DFT results

Sr2Pd2In3 (space group C2/m), (001) surface, 7.0 Å film; rMS-RPBEl (remark: doubtful); near-Fermi-level density of states (DOS, window half-width ≈ 0.2 eV) 0.765 states/eV per atom
Ag2AlY (space group Fm-3m, No. 225), (110) surface, 4.8 Å thin film; DFT-LDA; near-Fermi-level density of states (DOS, window half-width ≈ 0.2 eV) 0.675 states/eV per atom